1. B31 rhodium monogermanide(001), 16.1 Å film: DFT-PBEsol work function 4.63 eV
2. orthorhombic Co1 Mn1 P1(010) in No. 62, 6.8 Å film: DFT-PBEsol work function 4.65 eV
3. tetragonal As2 Ba1 Co1 Ni1(100) in No. 119, 7.9 Å film: DFT (LDA) work function 3.50 eV
4. tetragonal Al4 Au1 Cu1(100) in No. 97, 12.3 Å film: DFT-PBEsol work function 4.44 eV